GdLu₅N₆ (space group C2/m, No. 12) by PBEsol → lowest optical-branch frequency at the BZ center (negative for an imaginary mode) 104.9 cm-1